DFT results

Mo₄Sc₃(101) (I4/mmm), 9.4 Å thick film
functional: HSE06
electronic density of states near the Fermi level (within about 0.2 eV): 0.739 states/eV per atom

CoPd (R3̄m)
functional: LDA
electronic density of states near the Fermi level (within about 0.2 eV): 1.044 states/eV per atom
average electron speed at the Fermi level: 3.319 10⁵ m/s
spin polarisation near the Fermi level: -56.43 %
largest atomic spin magnetic moment: 1.779 μB
experiment: CoPd (phase not stated): ordered moment 2 μB (for Co, neutron diffraction)

BaMgAu (P-62m), (10-10) surface, 7.0 Å film
functional: rMS-RPBEl
electronic density of states near the Fermi level (within about 0.2 eV): 0.700 states/eV per atom

MoCo3Si5 (P3m1), (11-20) surface, 3.8 Å film
functional: MGGAC
electronic density of states near the Fermi level (within about 0.2 eV): 0.513 states/eV per atom

BaIn₂Rh(001) (Cmcm), 4.0 Å thick film
functional: PBEsol
electronic density of states near the Fermi level (within about 0.2 eV): 1.329 states/eV per atom

CaNb₂O₆Sr(100) (I4̄2m), 5.6 Å thick film
functional: r2SCAN
electronic density of states near the Fermi level (within about 0.2 eV): 0.557 states/eV per atom

Al₂B₂Ru₃(100) (Cmmm), 6.0 Å thick film
functional: r2SCAN
electronic density of states near the Fermi level (within about 0.2 eV): 0.407 states/eV per atom

Al₅Rh₄Ti(110) (P4/mmm), 6.3 Å thick film
functional: r²SCAN+SOC
electronic density of states near the Fermi level (within about 0.2 eV): 0.586 states/eV per atom

InTi₃(110) (Fm3̄m), 6.9 Å thick film
functional: r2SCAN
electronic density of states near the Fermi level (within about 0.2 eV): 0.825 states/eV per atom
spin polarisation near the Fermi level: 0.42 %

Ir₂Rh(001) (I4₁/amd), 11.4 Å thick film
functional: r2SCAN
electronic density of states near the Fermi level (within about 0.2 eV): 1.099 states/eV per atom

Hf₂In₃Mg(100) (Cmmm), 4.2 Å thick film
functional: r²SCAN+SOC
electronic density of states near the Fermi level (within about 0.2 eV): 0.901 states/eV per atom

AlMgNi₂(110) (P4/mmm), 8.1 Å thick film
functional: WC
electronic density of states near the Fermi level (within about 0.2 eV): 0.597 states/eV per atom

Al₂C₂Nb₃Zr(112̄0) (P3m1), 4.7 Å thick film
functional: r²SCAN+rVV10
electronic density of states near the Fermi level (within about 0.2 eV): 0.646 states/eV per atom

HfNi₆Si₆(101̄1) (P6/mmm), 11.1 Å thick film
functional: PBEsol
electronic density of states near the Fermi level (within about 0.2 eV): 0.588 states/eV per atom

AlNiTh(101̄0) (P6̄2m), 6.0 Å thick film
functional: MGGAC
electronic density of states near the Fermi level (within about 0.2 eV): 0.741 states/eV per atom

PdZn₂Zr₂(100) (P4/mbm), 10.0 Å thick film
functional: HSE06
electronic density of states near the Fermi level (within about 0.2 eV): 0.588 states/eV per atom

RhSr₂(111) (Fm3̄m), 8.3 Å thick film
functional: HISS
electronic density of states near the Fermi level (within about 0.2 eV): 0.815 states/eV per atom

PoY (Fm3̄m)
functional: r²SCAN+D3(BJ)-ATM+SOC
electronic density of states near the Fermi level (within about 0.2 eV): 0.674 states/eV per atom
average electron speed at the Fermi level: 6.860 10⁵ m/s

CSbTi₂(112̄0) (R3̄m), 6.4 Å thick film
functional: r²SCAN+rVV10
electronic density of states near the Fermi level (within about 0.2 eV): 0.567 states/eV per atom

GeTaTi(001) (I4/mmm), 14.1 Å thick film
functional: r²SCAN+SOC
electronic density of states near the Fermi level (within about 0.2 eV): 0.595 states/eV per atom

Hf₄Rh₅Sc(101) (P4/mmm), 12.6 Å thick film
functional: HSE06
electronic density of states near the Fermi level (within about 0.2 eV): 0.517 states/eV per atom

Y3Ru2Ge4 (C2/m), (010) surface, 8.6 Å film
functional: vdW-DF
electronic density of states near the Fermi level (within about 0.2 eV): 0.678 states/eV per atom

CoNiRu(100) (I4mm), 10.2 Å thick film
functional: r²SCAN+rVV10
electronic density of states near the Fermi level (within about 0.2 eV): 0.974 states/eV per atom
spin polarisation near the Fermi level: -23.50 %
largest atomic spin magnetic moment: 2.120 μB

AgAu₂Ca₃In₃ (P6̄2m)
functional: PBEsol
remark: doubtful
electronic density of states near the Fermi level (within about 0.2 eV): 0.536 states/eV per atom

Pt₃RuY₄(110) (P4/mmm), 9.7 Å thick film
functional: PBEsol
remark: doubtful
electronic density of states near the Fermi level (within about 0.2 eV): 0.575 states/eV per atom

AlRuZr (Cmcm)
functional: r²SCAN+SOC
electronic density of states near the Fermi level (within about 0.2 eV): 0.532 states/eV per atom

brannerite O₆Ti₂U(110), 13.7 Å thick film
functional: PBEsol
remark: doubtful
electronic density of states near the Fermi level (within about 0.2 eV): 0.788 states/eV per atom
spin polarisation near the Fermi level: 96.47 %

Cu₄PdPt₅ (P4/mmm)
functional: r2SCAN
remark: doubtful
electronic density of states near the Fermi level (within about 0.2 eV): 1.007 states/eV per atom

GaNiPtSc(101̄0) (P6₃mc), 14.4 Å thick film
functional: HSE06
electronic density of states near the Fermi level (within about 0.2 eV): 0.468 states/eV per atom

CeP₂Ru₂(100) (I4/mmm), 4.0 Å thick film
functional: HSE06
electronic density of states near the Fermi level (within about 0.2 eV): 0.291 states/eV per atom

Hf₅Rh₄Ru, (110)-cut slab, roughly 9 angstroms thick
functional: HSE06
electronic density of states near the Fermi level (within about 0.2 eV): 0.365 states/eV per atom

Au₃SbSn₂, (110)-cut slab, slab thickness of about 13 Å, indexed in the ordered cell, Sn atoms nearest the surface replaced with Si
functional: PBEsol
remark: doubtful
electronic density of states near the Fermi level (within about 0.2 eV): 0.418 states/eV per atom